DFT results

r2SCAN+rVV10 predicts that Tl2Sc2UTe6 [C2/m] has a number of electrons in occupied 5f states per U atom of 2.9, a centre of gravity of the occupied U 5f states with respect to the top of the valence band of -0.65 eV, a number of electrons in occupied 5s states per Te atom of 1.7, a centre of gravity of the occupied Te 5s states with respect to the top of the valence band of -10.66 eV, a number of electrons in occupied 5p states per Te atom of 4.5 and a centre of gravity of the occupied Te 5p states with respect to the top of the valence band of -2.18 eV.